crystal & case & functional & remark & result \\
\hline
reaction Mo((CH3)3CN)2Cl2* → Mo(CH3C(CH2)(CH3)N)((CH3)3CN)Cl2* + H* on Mo(110) precovered with 11.4 H per nm² & periodic surface cell of 1.75 square nanometres & r²SCAN+rVV10//rev-vdW-DF2 & the same calculation in rev-vdW-DF2 missed its lab check on clean surfaces' barriers & activation energy from the adsorbed reactant 0.85 eV; transition-state energy relative to the gas-phase reactant -3.96 eV; change in apparent activation energy relative to the clean surface, both measured from the gas phase 1.43 eV \\
monoclinic HfO$_2$ & Ca atom occupying a Hf lattice site neighboring a Zr atom occupying a Hf lattice site, charge -1, spin 1/2, about C1 symmetry, nucleus: Hf with 7 O at 2.03 to 2.27 Å, 3.99 Å from the atom with the most spin & DFT-HSE06 & this charge is never the stable one; the isotropic part lacks core polarization & hafnium-177 hyperfine interaction tensor eigenvalue closest to zero 4.84 MHz; ¹⁷⁷Hf A-tensor eigenvalue of intermediate magnitude 4.95 MHz; ¹⁷⁷Hf HFC principal value A$_{ii}$ (greatest in magnitude) 15.0 MHz \\
Re at the coincidence heterointerface of Cu(111) on Si-terminated 3C-SiC(111) & substituting on the most compressed Cu site, one solute atom per 0.72 nm², matched at 13:9 surface cells, rotated by 13.9°, SiC strained by -1.4% and -1.4% & DFT-r2SCAN & not checked against measurements; an idealized interface, with no sites tried inside the SiC & segregation energy relative to a substitutional site in bulk Cu (negative = favorable segregation) -0.26 eV \\
N-for-O substitution with extra H near the interface of a-SiO$_2$ capping a-InGaZnO$_4$ (model 2) & z = 1.8 Å into amorphous SiO$_2$, with z = 0 at interface 1 & HISS & one site in one model; shallow levels aren't counted; the passivant doesn't stay bonded at the defect; includes a wider rearrangement of the stack; a more oxidized form may be more stable & lowest-formation-energy charge state with the Fermi level at the valence band edge of amorphous InGaZnO$_4$ 4 e \\